First-principles data

ScAl5B2N8 (space group P3m1); GGA-PBEsol; CBM effective mass: 0.83 m₀
monoclinic C12H28NiP2Se4 (space group P21/c), at 4.5 GPa; rVV10 (remark: doubtful: the cell isn't fully relaxed); CBM effective mass: 2.06 m₀